Q: What does HSE06 + spin-orbit coupling give for p-type carriers in Hg2CdTe3 (space group Cc)?
A: The highest power factor over relaxation time (300 K) is 4.6 ×10¹⁰ W/(m K² s), the highest power factor over relaxation time (600 K) is 13 ×10¹⁰ W/(m K² s) and the highest power factor over relaxation time (900 K) is 25 ×10¹⁰ W/(m K² s).